crystal	system	functional	remark	stable charge state at the Si VBM [e]	most stable charge state for a Fermi level at the Si conduction-band edge [e]
silicon vacancy (V_Si) in the vicinity of the Si(110)-SiO2 interface	8.6 Å into the Si from interface 1, at a site bonded to 4 Si	HISS	one site in one model; shallow levels aren't counted	2	-2
silicon vacancy (V_Si) in the vicinity of the Si(001)-HfO2 interface	on the Si side, 8.5 Å from interface 1 (HfO2 on the top (001) face of Si), site with 4 Si nearest neighbors	HISS	one site in one model; shallow levels aren't counted; the defect moves or rebonds away from this site	1	-1
an N vacancy near the interface of Si3N4 on Si(001)	4.3 Å into the amorphous Si3N4 from interface 2, at a site bonded to 3 Si	HISS	one site in one model; shallow levels aren't counted	1	0.00
near-interface Si dangling bond (back bonds: 2 Si, 1 O) in Al2O3 on Si(001)	0.6 Å into the silicon from its lower (001) interface with Al2O3 (interface 2)	HISS	one site in one model; shallow levels aren't counted	1	-1
interstitial H near the interface of Si4O5N2 on Si(001)	0.9 Å into the Si from interface 2, bonded to 1 N at charge +1, bonded to 1 Si at charge -1	r2SCAN meta-GGA	one site in one model; shallow levels aren't counted; its depth differs with its charge	1	-1
near-interface Si dangling bond (back bonds: 2 Si, 1 O) in HfSiO4 on Si(001)	at a depth of 0.7 Å in Si, measured from interface 1 between its upper (001) face and HfSiO4	HISS	one site in one model; shallow levels aren't counted	1	-1